First-principles data

1. lanthanum aluminum gallium oxide (La2AlGaO6) [C2/m, No. 12]: LDA (remark: doubtful: it includes the strain energy of another functional's geometry) energy relative to the composition-weighted average of LaGaO3 and LaAlO3 in their Imma forms 3.823 meV/atom